{"formula": "missing O atom with added H near the Al2O3-on-As-terminated-In0.5Ga0.5As(001) interface", "case": "5.2 Å into the amorphous Al2O3 from interface 1, the upper As-terminated (001) face of In0.5Ga0.5As against Al2O3", "xc": "HISS", "remark": "one site in one model; one charge is only metastable; the passivant doesn't stay bonded at the defect; includes a wider rearrangement of the stack; the same calculation in HSE06 missed its lab check", "(+3/+1) charge transition level above the VBM of In0.5Ga0.5As [eV]": -0.43}